Calculated properties

crystal	space group	case	method	remark	ΔHf [eV/atom]	experimental value
KBi2	Fd-3m	-	r²SCAN+rVV10	-	-0.33	-
PtCoNiSi6	I4mm	-	DFT-LDA	doubtful: it includes the strain energy of another functional's geometry	-0.52	-
L10 NiFe	P4/mmm	initial symmetry P4/mmm	DFT-LDA	-	-0.04	-
KCNSe	Pbcm	-	PET-OMAD-S (machine-learned potential)	-	-0.29	-
WMoS2Se2	P-6m2	-	DFT (PBE)	doubtful: it includes the strain energy of another functional's geometry	-0.73	-
Fe2Co2PtAu3	P4mm	-	MACE-MPA-0 (machine-learned potential)	-	0.05	-
Sn2AsF	Pmn21	-	rev-vdW-DF2	-	-0.83	-
VCl	Fm-3m	-	PET-OMat-S (machine-learned potential)	not the ground state	0.04	-
Hf2S3Se	P3m1	-	PBE+D3(BJ)	-	-1.60	-
WN	F-43m	-	SCAN	doubtful: it includes the strain energy of another functional's geometry	0.31	WN (δ, WC-type, P-6m2): formation enthalpy = -24.5 kJ/mol (298 K)
Ag2PdCoF7	Imma	-	PBE+U	-	-1.69	-
Ga5Al3Se8	P3m1	-	r2SCAN meta-GGA	doubtful: it includes the strain energy of another functional's geometry	-0.75	-
In2GaAlSb4	Pm	-	DFT (PBE)	doubtful: it includes the strain energy of another functional's geometry	-0.14	-
In5AlSb6	Cm	-	PET-OMat-S (machine-learned potential)	-	-0.11	-
In4Al2P5As	Pm	-	PET-OMAD-S (machine-learned potential)	-	-0.31	-
tetragonal lead titanate	P4mm	-	DFT (PBE)	-	-2.34	formation enthalpy = -286.5 kcal/mol (distorted CaTiO3 type, 298 K)
niobium diselenide	-	two-dimensional structure	DFT (PBEsol)	-	-0.86	-
silver(II) oxide	P42/mmc	-	r²SCAN+rVV10	doubtful: it includes the strain energy of another functional's geometry	-0.22	Ag2O2 (P21/c): formation enthalpy = -24.27 kJ/mol, or -0.06289 eV/atom
CdZn5O6	P3m1	-	WC	doubtful: it includes the strain energy of another functional's geometry	-1.35	-
Fe3CoNi8	Pmmm	-	DFT (PBE)	doubtful: it includes the strain energy of another functional's geometry	-0.06	-
1T-TiTe2	P-3m1	-	optB88-vdW	-	-0.76	formation enthalpy = -50.9 kcal/mol
CoSi	P63/mmc	-	WC	-	-0.41	CoSi (P213): formation enthalpy = -95.9 kJ/mol (298 K)
ThCoZn4	Cmcm	-	r2SCAN meta-GGA	-	-0.12	-
W3TaGe2Si6	C2/m	-	r2SCAN meta-GGA	doubtful: it includes the strain energy of another functional's geometry	-0.20	-
CrAl2B6	R-3m	-	r2SCAN meta-GGA	doubtful: it includes the strain energy of another functional's geometry	-0.15	-
AgCuAl2	Imm2	-	PET-OMat-S (machine-learned potential)	-	-0.07	-
InLiO	P4/mmm	-	PW91	-	-1.23	-
WReSeTe3	P3m1	-	rSCAN	doubtful: it includes the strain energy of another functional's geometry	-0.02	-
zinc metasilicate	R3m	-	SCAN	doubtful: it includes the strain energy of another functional's geometry	-1.86	ZnSiO3 (phase not stated): formation enthalpy = -2.554 eV/atom (298 K)
Sc2In	P63/mmc	-	r2SCAN meta-GGA	-	-0.48	-
TaTi3Te8	P-3m1	-	PBE+D3(BJ)	-	-0.61	-
Sr2TiNbO6	I4/m	-	r2SCAN meta-GGA	-	-3.34	-